When MgMnGe [P4/nmm] is calculated with DFT-PBE, the net magnetic moment μ is 0.00 μ_B/atom. When VFe2Ir3 [C2/m] is calculated with DFT (r2SCAN), the ΔE_f is -0.31 eV/atom. When ThCoSi [I41md] is calculated with DFT (r2SCAN), the shear modulus G is 28 GPa and the Young's modulus is 78 GPa. When NaCl [F-43m] is calculated with DFT-PBE, the shear modulus G is 3 GPa and the Young's modulus is 10 GPa. In the lab, NaCl (rock salt, Fm-3m) shows a shear modulus of 14.76 GPa (300 K, Hill average from single-crystal constants, ultrasonic pulse) and a Young's modulus of 39 GPa (approximate value). We ran DFT-PBE on As1 Au1 Eu2 [R-3m] and found that its average volume per atom is 29.7 Å3/atom. We ran DFT (r2SCAN) on F6 K1 Ni1 Ru1 [P1] and found that its calculated energy gap is 0.68 eV. When NiMnTe [P4/nmm] is calculated with DFT (r2SCAN), the maximum on-site magnetic moment is 4.08 μB, the J_s is 0.00 T and the E(lowest non-FM order) − E(FM) is -44 meV per magnetic atom. When I2 Lu1 O2 Y1 [R3m] is calculated with hybrid DFT (HSE06), the calculated energy gap is 3.14 eV.